Simulation summary

When Y2Sc5N7 (C2/m, monoclinic) is calculated with HSE06, the calculated band gap is 1.0 eV.
When CaBiO2I (Cmcm) is calculated with PBEsol, the Debye temperature derived from elastic moduli is 221.6 K.
When a neutral Mg self-interstitial in ordered Mg0.5Zn0.5O (Pmc2_1, orthorhombic) (32-site supercell) is calculated with HSE06@PBE, the calculated largest energy gap near the Fermi level is 2.427 eV and the calculated highest occupied to lowest unoccupied eigenvalue gap is 2.427 eV. Experimentally, Mg0.5Zn0.5O (alloy) has a band gap of 4.5 eV (film).
We ran MACE-MPA-0 (machine-learned potential) on the neutral S vacancy (site 7 of 8) in WTiMo2S8 (P3m1, trigonal) (relative to the pure elements, supercell of 36 atoms) (remark: doubtful: it includes the strain energy of another functional's geometry) and found that its ΔE_f is 2.4 eV.